DFT-r2SCAN predicts that an O atom (bonded to 1 In and 2 Ga; 3.64 Å from the defect) at interstitial H (charge +1; as a hydroxyl; nearest metals Ga at 2.4 Å, In at 2.6 Å, Ga at 3.1 Å, Ga at 3.2 Å and In at 3.2 Å) in amorphous indium-gallium oxide (1:2 In:Ga) (remark: not checked against measurements; a learned potential made the glass; includes a lasting rearrangement of the glass; without the cell's charged background, about 0.2 eV higher per unit of positive charge; with the core hole its sign may differ) has an initial-state O 1s binding-energy shift (relative to its element's mean in the defect-free film) of 0.16 eV and an initial-state O 1s binding-energy shift (relative to the same atom without the defect) of -0.06 eV. HSE06 on r2SCAN geometries gives a Ga atom (bonded to 4 O; to 5 O without the defect; 3.06 Å from the defect) at interstitial H (charge -1; as H on metal; nearest metals In at 1.8 Å, In at 2.0 Å, Ga at 3.1 Å, Ga at 3.5 Å and Ga at 3.7 Å) in amorphous indium-gallium oxide (1:1 In:Ga) (remark: such values missed their lab check; a learned potential made the glass; usually not the lowest form at this charge) a quadrupole coupling C_Q of ⁷¹Ga of -21.9 MHz. HSEsol gives substitutional P on the Si site adjacent to substitutional Y on the Zr site in zirconium silicate (ZrSiO₄) in #141 (most stable configuration of each charge state) (remark: not checked against measurements) a transition level above valence band (+1/0) of 0.01 eV, a pressure coefficient of the transition level's height above the valence band (+1/0) of -4 meV/GPa and a pressure coefficient of the transition level's depth below the conduction band (+1/0) of 29 meV/GPa. DFT-r2SCAN predicts that the recoil ejection of Si from the surface of reconstructed bare β-Si₃N₄(0001) (Si recoil perpendicular to and away from the surface, site 0.61 Å below the outermost atom, 4 Si–N surface bonds, cell area 1.50 nm², 0 K) (remark: not checked against measurements) has a frozen-atom removal energy (to take neutral Si far away with every atom frozen) of 14.46 eV. HSE06 ΔSCF on r2SCAN+rVV10 geometries gives a C atom (bonded to 2 H, C and In) of intact adsorbed (3-dimethylaminopropyl)dimethylindium on a-InGaZnO₄ (6.9 OH/nm²) (surface concentration Γ = 0.86 nm⁻²) (remark: its lab check passed, but had no case like this; one small patch, and a learned potential made the glass; the surface is metastable, as it has a lower form; partly dissociated, with a bond stretched by over 18%; a bond of the surface opens) a core-level C 1s binding energy (from the vacuum level of the adsorbate-free surface, calibrated to one measured line) of 288.34 eV. r2SCAN+rVV10 predicts that a shorted capacitor of wurtzite Al0.67Sc0.33N (0001) on Mo(110) and under Ru(0001) (8 cation planes thick, ordered alloy with zigzag chains of the rarer cation, bcc Mo and hcp Ru strained to fit the film, abrupt single-domain model, polarized toward the top interface) (remark: not checked against measurements) has an out-of-plane electric field in the film (negative if it opposes the polarization) of 3.0 MV/cm. B3LYP-D4/C-PCM predicts that the first intermediate along the pathway for aqueous Si–O cleavage by HF in SiO₂ modeled as the Si(OH)₂F-OSiH₃ cluster (1 further explicit water, etchant at 1 mol/L, associative path; at this point: adduct) has a Si-O distance (bond to the leaving group) of 1.639 Å. PBE0-D3(BJ)//ωB97X-D3(BJ) predicts that the gas-phase ion-pair formation e⁻ + TiH(vinyl)3 → TiH(vinyl)2⁺ + C2H3⁻ + e⁻ (remark: not checked against measurements) has a thermochemical threshold energy at 0 K of 9.03 eV. r2SCAN+rVV10 gives the etch step (*GeH)(*Si)2Si(OH) + HF(g) → (*Si)2SiF(OH) + *GeH2 (HF breaking the Si-Ge dimer bond) on Si0.5Ge0.5(100), with OH on each dimer's Si and H on its Ge, on alternate sides of the row (at a site where one Si atom starts bonded to O at 1.66, Si at 2.35, Si at 2.37, Ge at 2.47 Å, 1.22 nm² cell) (remark: not checked against measurements; one random arrangement of the alloy) an adsorption energy before reaction (negative if bound) of -0.69 eV and a reaction energy (from the separated reactants to the product) of -1.57 eV. r2SCAN molecular dynamics gives the recoil ejection of Ti from the surface of clean TiN(100) after replacing N with 2 O at 8.4 nm⁻² (PKA: Ti with 4 Ti–O bonds to the surface, depth from topmost atom: 0.61 Å, E_PKA = 15.6 eV, direction: outward normal, cell: 0.71 nm², temperature: 0 K, one trajectory) a rise of the Ti (at 6.96 fs) of 0.54 Å, a rise of the Ti (at 14.36 fs) of 1.07 Å, a rise of the Ti (at 20.84 fs) of 1.52 Å, a rise of the Ti (at 29.42 fs) of 2.05 Å, a rise of the Ti (at 39.54 fs) of 2.58 Å and a rise of the Ti (at 49.66 fs) of 3.03 Å. HSE06 on r2SCAN+rVV10 geometries predicts that a bilayer of HfSSe (S-Hf-Se from the bottom) on SnS2 in AbC BaC stacking (sites lettered from the bottom, anions in capitals, strained to a common lattice) (remark: not checked against measurements) has a calculated band gap of 1.33 eV. ωB97M-V//ωB97X-D3(BJ) predicts that the gas-phase dissociation Ir(iPr-amd)(C2H4)⁺ → Ir(iPr-amd) + C2H4⁺ (iPr-amd: N,N'-diisopropylacetamidinato) (remark: not checked against measurements) has a dissociation energy at 0 K of 6.69 eV. LC-ωPBE-D3(BJ)/SMD//B3LYP-D4 predicts that the aqueous-phase hydrolysis of the Zr-O linkage by water in the Zr(OH)₃-OZr(OH)₃ cluster representing ZrO₂ (neat H₂O, hydrolytic route, 4 added explicit H₂O) (remark: this method missed its lab check; the metal has fewer neighbors than in many solids, so may react far more easily than its film; the metal may hold too few waters; ωB97M-V's barriers on metals are below measured ones; forms with a further bridge, which can be much lower, were left out) has a Gibbs energy barrier at 25 °C (largest rise from the reactants or any minimum reached first) of 50.3 kJ/mol and a log10 of the Eyring rate per bond in s⁻¹ (25 °C, in pure water) of 4.0. r2SCAN+rVV10 on rescaled PBEsol geometries predicts that the surface step with line direction [011] on the (100) plane of platinum (Pt) in #225 (non-reconstructed (7 1̄ 1) vicinal slab, 1 ML step height, 9.7 Å terrace width) (remark: this method missed its lab check; not converged with the slab's thickness or the k-mesh) has a step formation energy per period of 32 meV and a step formation energy per length of 11.6 meV/Å. RPBE ΔSCF on r2SCAN+rVV10 geometries predicts that a C atom (bonded to H and 2 C, and to W of the surface) of intact adsorbed HfCp(NMe2)3 on clean (110) surface of tungsten (surface concentration Γ = 0.88 nm⁻²) (remark: not checked against measurements; partly dissociated, with a bond stretched by over 18%) has a core-level C 1s binding-energy shift (relative to C bonded to H, 2 C and Hf in gaseous HfCp(NMe2)3, after adding the adsorbate-free surface's work function) of -0.97 eV. r2SCAN+rVV10 predicts that Mn-doped rocksalt ZnO with 16.7% of the cation sites substituted (zero stress, one Zn₄₀Mn₈O₄₈ special quasirandom structure (SQS)) has a volume per cation site of 19.64 Å³ and a net spin moment of the cell (from a start with parallel spins) of 40 μB.